DFT results

[r2SCAN+rVV10] W5Co in Cmmm, at 2.5 GPa: magnetic moment = 0.38 μB/atom